DFT results

formula & space group & method & remark & result \\
\hline
GaVO4 & C2/m & PBEsol & - & elastic shear modulus 46 GPa; Young's modulus (Y) 126 GPa \\
Ag2BeSiSe4 & I-4 & r2SCAN & - & V/N 22.3 A^3/atom \\
YPa3N4 & P4/nmm & PBEsol & - & V/N 14.6 A^3/atom \\
LaNi2Zn3 & P6/mmm & r2SCAN & - & V/N 16.1 A^3/atom \\
SrHfN2 & Pna21 & r2SCAN & - & heat of formation -1.59 eV/atom \\
Pt3InN & Pm-3m & r2SCAN & - & ρ 15.68 g/cm^3; formation energy ΔEcp relative to the most competing phases 678 meV/atom; atomisation energy per atom 4.52 eV/atom; total density of states (TDOS) at EF 0.38 per eV per atom \\
Gd2Al2Si3O12 & I41/acd & r2SCAN & the magnetic order is undecided & maximum on-site magnetic moment 6.85 μ_B; saturation magnetic polarisation Js 0.00 T; min(E_non-FM) − EFM -0.3 meV per magnetic atom \\
LiCuAl2Se4 & P2221 & HSE06 & - & calculated direct band gap 2.93 eV; calculated band gap including spin-orbit coupling 2.89 eV \\